Simulation summary

A neutral C atom on Sb's site in bare InSb(110) (surface cell area 1.80 nm²) was studied in r2SCAN+rVV10 (remark: this method missed its lab check), where its surface segregation energy from the 6th atomic layer, negative if favorable equals 0.22 eV, its E_seg (layer 6 → layer 2), negative if favorable equals -0.14 eV, its E(layer 3) − E(layer 6) equals 0.11 eV and its ΔE_seg (L6 → L4), <0 favourable equals -0.04 eV.

A neutral Sb atom on As's site in bare InAs(110) (surface cell area 1.57 nm²) was studied in RPBE//r2SCAN+rVV10 (remark: r2SCAN+rVV10 missed its lab check), where its surface segregation energy from the 6th atomic layer, negative if favorable equals -0.33 eV, its E_seg (layer 6 → layer 2), negative if favorable equals -0.05 eV, its E(layer 3) − E(layer 6) equals -0.08 eV and its ΔE_seg (L6 → L4), <0 favourable equals 0.00 eV.

Within RPBE//r2SCAN+rVV10, a neutral Be atom on In's site in bare InSb(110) (surface cell area 1.80 nm²) (remark: r2SCAN+rVV10 missed its lab check) is found to have a surface segregation energy from the 6th atomic layer, negative if favorable of 0.45 eV, an E_seg (layer 6 → layer 2), negative if favorable of 0.16 eV, an E(layer 3) − E(layer 6) of 0.00 eV and a ΔE_seg (L6 → L4), <0 favourable of 0.02 eV.